First-principles data

Si(111), with one F on each top Si atom, Cl atom (in BCl2; bonded to B; one of 2 alike) of reacted BCl3 (split into BCl2F (with F from the slab, with no bond to the surface) and Cl (on Si)), coverage 0.87 per nm²; r2SCAN ΔSCF on r2SCAN+rVV10 geometries (remark: not checked against measurements; an idealized termination; other products may be lower); core-level Cl 2p3/2 binding-energy shift (relative to Cl bonded to B in gaseous BCl3) -0.78 eV; initial-state part of the Cl 2p3/2 shift (relative to Cl bonded to B in gaseous BCl3) 0.02 eV; final-state (screening) part of the Cl 2p3/2 shift (relative to Cl bonded to B in gaseous BCl3) -0.80 eV
uncovered (111) face of silver, Cl atom (in ClMoO2; bonded to Mo) of the adsorbed product of the step MoO2Cl2 → MoO2Cl* + Cl*, areal coverage of 0.87 per square nanometer; RPBE ΔSCF on r2SCAN+rVV10 geometries (remark: not checked against measurements; the product may have lower forms); core-level Cl 2p3/2 binding-energy shift (relative to Cl bonded to Mo in gaseous MoO2Cl2, after adding the adsorbate-free surface's work function) -3.59 eV
fluorinated ZnO(10$\bar{1}$0) (wurtzite) with F at 11.9 per nm², Cl atom (in Cl3Ti; bonded to Ti, and to 2 Zn of the surface) of reacted TiCl4 (split into Cl3Ti (on F, O and Zn) and Cl (on Zn)), areal coverage of 0.75 per square nanometer; r2SCAN ΔSCF on r2SCAN+rVV10 geometries (remark: not checked against measurements; the surface is metastable, as it has a lower form; other products may be lower); core-level Cl 2p3/2 binding-energy shift (relative to Cl bonded to Ti in gaseous TiCl4) -0.02 eV; initial-state part of the Cl 2p3/2 shift (relative to Cl bonded to Ti in gaseous TiCl4) 1.10 eV; final-state (screening) part of the Cl 2p3/2 shift (relative to Cl bonded to Ti in gaseous TiCl4) -1.12 eV